First-principles data

* (N2)_i in a-InGaZnO4 (3 K/ps quench), charge 0, as an N2 molecule, with N bonded to Zn at 2.18 Å, and N bonded to In at 2.42 Å: DFT-r2SCAN (remark: a learned potential made the glass) N-N bond length 1.096 Å, highest harmonic wavenumber of the defect's atoms, with the host held 2347 cm-1, mean Bader charge of that N -0.06 e